DFT results

Crystal, Space group, Case, Functional, D_calc [g/cm³], Average nearest-neighbour interatomic distance [Å], Length of lattice vector a [Å], Unit cell dimension c [Å], Mean nearest-neighbour (NN) distance of nitrogen for a coordination number of 4 [Å], Mean nearest-neighbour (NN) distance of phosphorus for a coordination number of 4 [Å]
In4Al2PNSb4, P-4m2, 1 + 1 superlattice, GGA-PBEsol, 5.307, 2.537, 4.261, 18.02, 2.319, 2.568